Within HSEsol, a mercury-for-silver substitution in Mg₃La₄Ag in #123 (1 in every 4 substituted) is found to have a DOS near EF (about ±0.4 eV) of 0.832 states/eV per atom.
Sc4TiMnNi6 in P-3m1 was studied in LDA, where its DOS near EF (about ±0.4 eV) equals 0.938 states/eV per atom, its spin polarisation near the Fermi level equals -8.84 % and its highest spin magnetic moment among all atomic sites equals 2.284 Bohr magnetons.
Within HSE06, ZrTaCo₄ in #216 is found to have a DOS near EF (about ±0.4 eV) of 0.518 states/eV per atom, a spin polarisation near the Fermi level of 37.12 % and a highest spin magnetic moment among all atomic sites of 1.897 Bohr magnetons.
Within GFN1-xTB (tight binding), CaMo6S8 in R-3 is found to have a DOS near EF (about ±0.4 eV) of 0.690 states/eV per atom.
Mg₅Sc₆Al in #65 was studied in r²SCAN+rVV10, where its DOS near EF (about ±0.4 eV) equals 0.884 states/eV per atom.
Within PBEsol, CuTi₂Sb₃ in #115 is found to have a DOS near EF (about ±0.4 eV) of 0.718 states/eV per atom.
Within HSE06, a niobium-for-hafnium substitution (13-fold site) in Hf₆RhSn₂ in #189 (1 in every 18 substituted) is found to have a DOS near EF (about ±0.4 eV) of 0.555 states/eV per atom.
Cu2ZnGeSTe3 in Cm was studied in HSE06, where its DOS near EF (about ±0.4 eV) equals 0.014 states/eV per atom.